compound	space group	case	functional	D(E) averaged from about 0.2 eV below to about 0.2 eV above EF [states/eV per atom]
Ti5IrGa2 intermetallic	I4/mmm, No. 139	(100) surface plane, 11.3 Å film	r²SCAN	0.998